We ran r²SCAN on a (100)-oriented RuIr2Cu2Al4 surface (space group I-4m2, No. 119) (film 6.1 angstroms in thickness) and found that its surface energy is 0.83 J m-2.
We ran HISS on a (100)-oriented GaAlAsSb surface (space group Pmm2, No. 25) (film 14.6 angstroms in thickness) (remark: doubtful: it includes the strain energy of another functional's geometry) and found that its surface energy is 0.71 J m-2.
We ran HISS on a (001)-oriented BaPdGe surface (space group P2_13, No. 198) (film 13.5 angstroms in thickness) (remark: doubtful: it includes the strain energy of another functional's geometry) and found that its surface energy is 0.89 J m-2.
When the (110) surface of rutile VO2 (space group P42/mnm) (12.8 Å film) is calculated with HSE (remark: doubtful: it includes the strain energy of another functional's geometry), the surface energy is -0.11 J m-2.
We ran HISS on the (100) surface of MgLa2Y (space group C2/m) (10.5 Å film) (remark: doubtful: it includes the strain energy of another functional's geometry) and found that its surface energy is 0.82 J m-2.
We ran r²SCAN+SOC on a (0001)-oriented YLuO3 surface (space group R-3, No. 148) (film 9.9 angstroms in thickness) and found that its surface energy is 1.60 J m-2.
We ran r²SCAN+rVV10 on the (010) surface of Hf4O (space group Fdd2) (13.9 Å film) (remark: doubtful: it includes the strain energy of another functional's geometry) and found that its surface energy is 2.90 J m-2.
We ran GGA-PBEsol on a (100)-oriented Na2TlNbO4 surface (space group I-42m, No. 121) (film 8.8 angstroms in thickness) and found that its surface energy is 0.51 J m-2.
We ran r²SCAN+SOC on the (0001) facet of HfGe2 (hafnium digermanide) (space group P6_222, No. 180) (film 21.0 angstroms in thickness) (remark: doubtful: it includes the strain energy of another functional's geometry) and found that its surface energy is 1.68 J m-2.
When the (110) surface of Ti3Mo (space group Imma) (4.5 Å film) is calculated with PET-OMAD-S (machine-learned potential), the surface energy is 1.91 J m-2.
We ran GGA-PBEsol on a (10-10)-oriented MnCo surface (space group P-3m1, No. 164) (film 6.3 angstroms in thickness) (remark: doubtful) and found that its surface energy is 3.12 J m-2.
When a (311)-oriented L12 TaIr3 surface (space group Pm-3m, No. 221) (film 3.5 angstroms in thickness) is calculated with DFT-LDA (remark: doubtful: it includes the strain energy of another functional's geometry), the surface energy is 4.18 J m-2.
We ran MS-PBEl on a (001)-oriented PtBiSe surface (space group P2_13, No. 198) (film 6.4 angstroms in thickness) (remark: doubtful: it includes the strain energy of another functional's geometry) and found that its surface energy is 0.44 J m-2.
When the (010) surface of V3WRu2 (space group Cmmm) (19.1 Å film) is calculated with HSEsol (remark: doubtful: it includes the strain energy of another functional's geometry), the surface energy is 3.36 J m-2.
When a (100)-oriented LaCuAlSi2 surface (space group I-4m2, No. 119) (film 8.1 angstroms in thickness) is calculated with r²SCAN+SOC, the surface energy is 1.09 J m-2.
When a (110)-oriented RuPdGa2 surface (space group P4/mmm, No. 123) (film 6.5 angstroms in thickness) is calculated with mBEEF (remark: doubtful: it includes the strain energy of another functional's geometry), the surface energy is 1.37 J m-2.
When a (001)-oriented Nb2Mo surface (space group I4/mmm, No. 139) (film 4.9 angstroms in thickness) is calculated with r²SCAN, the surface energy is 2.57 J m-2.
When a (100)-oriented Sc5PSe4 surface (space group I4/m, No. 87) (film 8.5 angstroms in thickness) is calculated with HSE (remark: doubtful: it includes the strain energy of another functional's geometry), the surface energy is 0.89 J m-2.
We ran PET-OMAD-S (machine-learned potential) on the (010) surface of Y5HfN6 (space group C2/m) (10.1 Å film) and found that its surface energy is 1.97 J m-2.
When a (100)-oriented LaSeO3F surface (space group P-1, No. 2) (film 9.2 angstroms in thickness) is calculated with GGA-PBEsol, the surface energy is 0.35 J m-2.
We ran SevenNet-l3i5 (machine-learned potential) on a (101)-oriented NbV4Mn5 surface (space group P4/mmm, No. 123) (film 5.6 angstroms in thickness) and found that its surface energy is 2.93 J m-2.
When the (100) facet of Ni3Si (trinickel silicide) (space group I4/mmm, No. 139) (film 7.0 angstroms in thickness) is calculated with DFT-LDA (remark: doubtful: it includes the strain energy of another functional's geometry), the surface energy is 2.85 J m-2.
When a (11-20)-oriented Sb3Te2 surface (space group R-3m, No. 166) (film 10.5 angstroms in thickness) is calculated with HSE (remark: doubtful: it includes the strain energy of another functional's geometry), the surface energy is 0.41 J m-2.
When a (001)-oriented NiFe2Se4 surface (space group C2/m, No. 12) (film 5.2 angstroms in thickness) is calculated with r²SCAN (remark: doubtful: it includes the strain energy of another functional's geometry), the surface energy is 0.72 J m-2.